Simulation summary

When LuY2Mg3N3O3 in C2/m is calculated with DFT (PBEsol), the electron effective mass is 0.22 m_e. When Ti2Ca2S3O3 in Fmm2 is calculated with HSE06 hybrid DFT, the electron effective mass is 0.50 m_e. We ran HLE16 on Zr2HfS3Se3 in Cm (biaxial ε∥ = +1.6%, (001) plane) (remark: doubtful) and found that its electron effective mass is 0.93 m_e. When TiSi3O8 in P2/m (+0.5% biaxial strain in the (001) plane) is calculated with r2SCAN meta-GGA (remark: doubtful), the electron effective mass is 1.20 m_e.